With r2SCAN+rVV10, we obtain for ZrTiPd2Si2 (R3m) (+0.8% biaxial strain in the (11-20) plane) a volume of 18 Å³/atom.
Calculations on KCuBi2O2S2 (P-4m2) with r2SCAN+D3(BJ) yield an energy of formation of -0.7 eV/atom.
Calculations on InGaAs2 (R-3m) with r2SCAN yield a density of states within about 0.4 eV of the Fermi level of 0.519 states/eV per atom and an energy relative to the P4/mmm order of -29.57 meV/atom.
Calculations on Hf2ZrTiN4 (C2/m) (-2% uniaxial strain along [100]) with r2SCAN yield a lattice constant a of 10.28 Å, a lattice constant b of 3.191 Å, a lattice constant c of 5.512 Å, a density of 10.29 g/cm³, a mean distance to the nearest neighbour of 2.200 Å and a shortest distance from Zr to its first shell of neighbours of 2.264 Å.
With MACE-MPA-0 (machine-learned potential), we obtain for Hg2Be3Se3Te2 (Cm) a volume of 24 Å³/atom.
With HSE06, we obtain for PtAl4Sn (P4/mmm) a lowest optical phonon at the zone centre (negative if imaginary) of 80.79 cm⁻¹.
Calculations on ScHfAu4Si2 (Amm2) with HSE06 yield a density of states within about 0.2 eV of the Fermi level of 0.222 states/eV per atom.
Calculations on TeS2 (R-3m) with r2SCAN+D3(BJ) yield a volume of 25 Å³/atom.
Calculations on Pb2BiSbTe5 (P1) (lattice parameters set to Sn2BiSbTe5 values) with TM yield a calculated smallest direct gap of 0.450 eV.
Calculations on Cs2PbTe2 (Ibam) ((001) plane strained biaxially by +2.4%) with HSE06 yield a longest distance from Te to its first shell of neighbours of 3.165 Å and a strain normal to the (001) plane of -1.610 %.
Calculations on GePSe (C2/m) with r2SCAN+D3(BJ) yield a calculated smallest direct gap of 0.774 eV.
Calculations on Li3ReO4 (Imm2) with MACE-MPA-0+D3(BJ) (machine-learned potential) yield a volume of 12 Å³/atom.
With PBEsol, we obtain for CdHgZnTe3 (I4mm) (at 1 GPa) a density of states within about 0.2 eV of the Fermi level of 0.452 states/eV per atom.
Calculations on ordered Sn0.2Ge0.2Si0.6 (Imm2) with HSE06 yield a calculated band gap of 0.9 eV.
With HSE06, we obtain for γ-WO3 a calculated band gap of 2.7 eV. In experiments on it, the band gap is 2.7 eV.
Calculations on MgIrNiIn (F-43m) with PET-OMat-S (machine-learned potential) yield a volume of 16 Å³/atom.
With SevenNet-l3i5 (machine-learned potential), we obtain for CoTiCl6 (R-3) a shear modulus (Hill average) of 22.90 GPa, a Young's modulus (Hill average) of 48.38 GPa, an elastic constant C11 of 38.66 GPa, an elastic constant C12 of -7.32 GPa, an elastic constant C13 of 13.94 GPa and an elastic constant C33 of 68.03 GPa.
Calculations on Na3ReH6 (Fm-3m) with PET-OMat-S (machine-learned potential) yield a longitudinal speed of sound in a polycrystal of 3.926 km/s, a transverse speed of sound in a polycrystal of 1.821 km/s and an elastic Debye temperature of 266.3 K.
Calculations on CdAl2O4 (Imma) (+1.5% biaxial strain in the (001) plane) with DSH yield a calculated band gap of 5.2 eV.
With LDA, we obtain for TiSi2-type TiGe2 (+3% [100] uniaxial strain, lateral dimensions fixed) a density of states within about 0.2 eV of the Fermi level of 0.376 states/eV per atom.
Calculations on In2Ga2P2AsSb (C2) with sX-LDA yield a calculated smallest direct gap of 0.534 eV.
Calculations on Zr2SiC (P63/mmc) with PBEsol yield an energy of formation of -0.9 eV/atom.
With HSE06, we obtain for ZnBH5 (C2/c) a calculated smallest direct gap of 3.879 eV.
With LDA, we obtain for WRu8 (I4/mmm) a density of states within about 0.2 eV of the Fermi level of 1.084 states/eV per atom.
Calculations on Ni3Ga (I4/mmm) with TASK yield a density of states within about 0.2 eV of the Fermi level of 1.169 states/eV per atom and a mean Fermi velocity of 2.027 10⁵ m/s.
With DD-RSH-CAM, we obtain for Mg4CdZnS6 (P2/m) (pressurized to 2 GPa) a calculated band gap of 3.0 eV.
With MACE-MPA-0 (machine-learned potential), we obtain for Ca5Tl4Sn (P4/mmm) (remark: without LO-TO splitting) a top optical phonon of 147 cm-1.
With PBEsol+DMFT, we obtain for Y2Ir2Co (Immm) (pressurized to 5 GPa) a largest lasting moment of a d shell in the paramagnet of 0.942 μB, a largest instantaneous moment of a d shell of 1.645 μB and a mass enhancement of the quasiparticles of 2.178.
Calculations on SiH3F (P2_1/c) with HSE06+D3 yield a density of 1.220 g/cm³, a mean distance to the nearest neighbour of 1.504 Å, a lattice constant a of 4.548 Å, a lattice constant b of 7.799 Å, a lattice constant c of 8.559 Å and a β of the conventional cell of 116.0 °.
With BEEF-vdW, we obtain for IrCo6Pt (P-6m2) (remark: doubtful: it includes the strain energy of another functional's geometry) an energy of formation of 0.0 eV/atom.
Calculations on FePd2Au (R-3m) with r2SCAN yield a density of states within about 0.2 eV of the Fermi level of 0.609 states/eV per atom, a mean Fermi velocity of 5.295 10⁵ m/s, a spin polarisation near the Fermi level of -55.69 % and a largest spin moment on one atom of 3.302 μB.
Calculations on HfZrS2Se2 (Pm) with HSE06 yield a calculated band gap of 1.3 eV.